Simulation summary

LDA+SOC run on L12 Mn3Sb [Pm-3m], (111) surface, 8.7 Å film finished: density of states within about 0.2 eV of the Fermi level = 1.304 states/eV per atom, largest spin moment on one atom = 2.792 μB, largest orbital moment on one atom, in size = 0.031 μB